Calculated properties

| compound | symmetry | system | functional | result |
|---|---|---|---|---|
| Cu1 Hf1 Ti1 (1 1 0) surface | P4/nmm | 4.3 Å slab | r²SCAN | nearest-neighbor distance averaged over all atoms 2.487 angstrom; film thickness measured between the outermost atomic centers 2.061 angstrom; minimum nearest-neighbour distance 2.423 angstrom |
| Cu1 Ge1 Ni1 Zn2 | P2/m | - | MACE-MPA-0 (machine-learned potential) | formation enthalpy -0.11 eV/atom |
| As4 Pd3 Sr2 Ti1 | P-4m2 | point defect Ba_Sr, with 10% barium | WC | average DOS within approximately ±0.4 eV of the Fermi level 0.471 states/eV per atom |
| Ti2PBi | P63/mmc | (11-20) surface, 5.4 Å film | r²SCAN | nearest-neighbor distance averaged over all atoms 2.466 angstrom; film thickness measured between the outermost atomic centers 4.417 angstrom; minimum nearest-neighbour distance 2.324 angstrom |